Simulation summary

1. CoIBr in I2_12_12_1, no. 24: r²SCAN+rVV10 D_calc 4.62 g cm⁻³, energy relative to competing phases 14 meV per atom, cohesive energy 3.06 eV atom⁻¹
2. Cu3Zn2O5 in P-4m2: DFT-r2SCAN D_calc 5.96 g cm⁻³, cohesive energy 3.96 eV atom⁻¹
3. GeMoO4 in C2/m, no. 12: DFT-r2SCAN D_calc 6.34 g cm⁻³, energy relative to competing phases 26 meV per atom, cohesive energy 5.42 eV atom⁻¹
4. TiTl2 in R-3m: optB86b-vdW D_calc 11.14 g cm⁻³, energy relative to competing phases 279 meV per atom, N(E_F) 0.83 per eV per atom
5. Ag2CoGe2Te5 in P2_1/c, no. 14: r²SCAN+rVV10 D_calc 7.10 g cm⁻³, energy relative to competing phases 54 meV per atom, cohesive energy 3.25 eV atom⁻¹, N(E_F) 0.08 per eV per atom
6. GaTiSbO6 in P2_12_12, no. 18: r²SCAN+rVV10 D_calc 5.84 g cm⁻³, energy relative to competing phases -3 meV per atom, cohesive energy 5.47 eV atom⁻¹
7. MnAuF3 in P21/c: r²SCAN+U D_calc 7.61 g cm⁻³, energy relative to competing phases 37 meV per atom, N(E_F) 0.09 per eV per atom
8. Li2BeSiO4 in I-4, no. 82: r²SCAN+rVV10 D_calc 2.74 g cm⁻³, energy relative to competing phases 18 meV per atom, cohesive energy 5.77 eV atom⁻¹ [experiment: Li2BeSiO4 (liberite, Pc): density = 2.688 g/cm³]
9. Sc3GaO4 in R3, no. 146: DFT-r2SCAN D_calc 4.35 g cm⁻³, energy relative to competing phases 90 meV per atom, cohesive energy 6.50 eV atom⁻¹, N(E_F) 0.09 per eV per atom
10. MgCoCuZn2As3 in C2/m, no. 12: r²SCAN+rVV10 D_calc 6.34 g cm⁻³, energy relative to competing phases 73 meV per atom, cohesive energy 3.21 eV atom⁻¹, N(E_F) 0.24 per eV per atom
11. FrWCl7 in P2_1, no. 4: DFT-r2SCAN D_calc 3.77 g cm⁻³, energy relative to competing phases 21 meV per atom
12. Ti7VRu16Ge8 in Fm-3m: DFT-r2SCAN D_calc 9.77 g cm⁻³, energy relative to competing phases 0 meV per atom, cohesive energy 6.01 eV atom⁻¹, N(E_F) 0.03 per eV per atom
13. Ba2ZnZrS5 in I4/mmm, no. 139: DFT-r2SCAN D_calc 3.81 g cm⁻³, energy relative to competing phases 187 meV per atom, cohesive energy 4.66 eV atom⁻¹
14. BeSiBN3 in C222, no. 21: DFT-r2SCAN D_calc 3.35 g cm⁻³, energy relative to competing phases 140 meV per atom, cohesive energy 6.09 eV atom⁻¹
15. Co3ZrO5 in Pc, no. 7: r²SCAN+U+rVV10 D_calc 5.55 g cm⁻³, energy relative to competing phases 40 meV per atom
16. Ti6MnGe in C2/m, no. 12: DFT-r2SCAN D_calc 5.42 g cm⁻³, energy relative to competing phases 37 meV per atom, cohesive energy 4.65 eV atom⁻¹, N(E_F) 0.80 per eV per atom
17. ScCrCAs in P6_3mc, no. 186: DFT-r2SCAN D_calc 5.52 g cm⁻³, energy relative to competing phases 250 meV per atom, cohesive energy 5.05 eV atom⁻¹, N(E_F) 0.22 per eV per atom
18. TmScS3 in Pnma: DFT-r2SCAN D_calc 4.94 g cm⁻³, energy relative to competing phases 29 meV per atom
19. Mg2Zn2SiN4 in P63cm: DFT-r2SCAN D_calc 4.29 g cm⁻³, energy relative to competing phases 60 meV per atom, cohesive energy 4.10 eV atom⁻¹
20. Fe4W2O9 in C2, no. 5: r²SCAN+U D_calc 7.21 g cm⁻³
21. BaGe2NbN5 in R3m, no. 160: DFT-r2SCAN D_calc 6.13 g cm⁻³, energy relative to competing phases 138 meV per atom, cohesive energy 5.04 eV atom⁻¹
22. LiScTe2 in R-3m, no. 166: DFT-r2SCAN D_calc 4.86 g cm⁻³, energy relative to competing phases 16 meV per atom, cohesive energy 3.92 eV atom⁻¹
23. Li2MoTe3 in Pma2, no. 28: DFT-r2SCAN D_calc 5.25 g cm⁻³, energy relative to competing phases 42 meV per atom, cohesive energy 3.31 eV atom⁻¹, N(E_F) 0.14 per eV per atom
24. D1a MoNi4: DFT-r2SCAN D_calc 9.70 g cm⁻³, cohesive energy 4.89 eV atom⁻¹, N(E_F) 1.064 per eV per atom
25. RuV2O5 in C2/c, no. 15: r²SCAN+U D_calc 5.65 g cm⁻³, energy relative to competing phases 40 meV per atom, N(E_F) 0.37 per eV per atom
26. InGe14Sb in F-43m, no. 216: DFT-r2SCAN D_calc 5.32 g cm⁻³, cohesive energy 3.64 eV atom⁻¹, N(E_F) 0.048 per eV per atom
27. InZrN in P3m1, no. 156, without spin polarization: DFT-r2SCAN D_calc 7.27 g cm⁻³, cohesive energy 5.56 eV atom⁻¹, N(E_F) 0.353 per eV per atom
28. Rb3SeS2 in Pbam, no. 55: r²SCAN+rVV10 D_calc 3.71 g cm⁻³, energy relative to competing phases 2 meV per atom, cohesive energy 3.00 eV atom⁻¹
29. Co2GaB in P-3m1, no. 164: DFT-r2SCAN D_calc 7.84 g cm⁻³, energy relative to competing phases 223 meV per atom, cohesive energy 4.64 eV atom⁻¹, N(E_F) 0.46 per eV per atom
30. SnIr2O6 in P4_2/mnm, no. 136: r²SCAN+rVV10 D_calc 9.98 g cm⁻³, energy relative to competing phases 71 meV per atom, cohesive energy 5.21 eV atom⁻¹
31. SrGaSn5 in R3m, no. 160: DFT-r2SCAN D_calc 5.52 g cm⁻³, energy relative to competing phases 26 meV per atom, cohesive energy 3.24 eV atom⁻¹, N(E_F) 0.07 per eV per atom
32. Co2NbSn in I4/mmm, no. 139: DFT-PBEsol D_calc 9.70 g cm⁻³, energy relative to competing phases 132 meV per atom, N(E_F) 0.71 per eV per atom [experiment: Co2NbSn (AlCu2Mn type, Fm-3m): density = 9.43 g/cm³ (X-ray density)]